crystal  space group  method  remark  enthalpy of mixing ΔH_mix from the F-43m end members ZrRhSb and ZrRhBi [meV/atom]
Zr2Rh2BiSb  P-4m2, no. 115  HSE  doubtful: it includes the strain energy of another functional's geometry  2.150
Zr4Rh4Bi3Sb  P-43m, no. 215  HSE  doubtful: it includes the strain energy of another functional's geometry  1.525